{"formula": "noncentrosymmetric orthorhombic Pca2₁ polymorph of ZrO2", "case": "(101) film, +2% epitaxial strain", "xc": "HSE06 on r²SCAN+rVV10 geometries", "remark": "not checked against measurements", "calculated energy band gap [eV]": 5.48}
{"formula": "LuAu3", "sg": "Pmmn", "case": "r2SCAN structure, axes a < c < b", "xc": "LAK", "(ρ₀λ)_a, constant mean free path [×10⁻¹⁶ Ω m²]": 14.3, "ρ₀λ product along b (constant mean free path approximation) [×10⁻¹⁶ Ω m²]": 12.8, "c-axis ρ₀λ figure of merit in the constant-mean-free-path approximation [×10⁻¹⁶ Ω m²]": 18.1, "ρλ product (constant mean free path, from the direction-averaged conductivity) [×10⁻¹⁶ Ω m²]": 14.7}